First-principles data

- Li₃Zn₄SbS₈(111) surface (P4̄): r²SCAN surface energy γ 0.47 J/m^2
- MgHfTa₂O₈ (C2/c): HSE06 net magnetization 0.00 μB/atom
- Sc₉Co₃Sn₄ (Pm3̄m): r²SCAN ΔH_f -0.43 eV per atom
- Zn₃Ge₂Se₄S₃ (C222₁): r²SCAN ΔH_f -0.60 eV per atom
- Lu2Al2S2F7 (I4/mmm): r²SCAN density 5.18 g cm⁻³, energy relative to competing phases 69 meV atom⁻¹, crystal binding energy relative to isolated atoms 5.56 eV per atom, density of states at the Fermi level 0.11 per eV per atom
- FeB-type YPt(210) surface: r²SCAN WF 3.39 eV
- Rb2AgTaO4 (P4/mmm): HSE06 calculated lowest direct bandgap 3.87 eV, bandgap calculated with spin–orbit coupling (SOC) 3.49 eV
- Ta₃PbC₂S₂ (P6₃/mmc): r²SCAN ΔH_f -0.81 eV per atom
- Hf₈Ti₂₄CuC₂₀S₁₆ (P3m1): r²SCAN cell volume per atom 13.3 Å^3/atom
- PtP₄F₁₂ (I4̄3m): HSE06+D3 calculated lowest direct bandgap 6.43 eV, bandgap calculated with spin–orbit coupling (SOC) 6.35 eV, density 3.29 g cm⁻³, energy relative to competing phases 46 meV atom⁻¹
- Cs₂Na₂PbSi₁₁As₁₀P₂(001) surface (Pm): r²SCAN surface energy γ 0.25 J/m^2
- Tc₃C₂ (P6₃/mmc): r²SCAN shear modulus 233 GPa, Young's modulus (Y) 579 GPa